## Hf2PdZnGe2 (No. 26)
SOGGA results
density of states within about 0.4 eV of the Fermi level: 0.503 states/eV per atom

## UB12 (Fm-3m)
r²SCAN results
density of states within about 0.4 eV of the Fermi level: 0.267 states/eV per atom

## Ti5CrC2N4 (No. 1), neutral hydrogen interstitial, supercell size: 24 atoms
HSE06 results
density of states within about 0.4 eV of the Fermi level: 0.245 states/eV per atom
spin polarisation near the Fermi level: -13.10 %
net spin moment of the cell: 4.549 μB
largest spin moment on one atom: 2.270 μB

## SrSeO3(100) surface (No. 11), 4.2 Å thick layer
HSE06 results
calculated band gap: 5.43 eV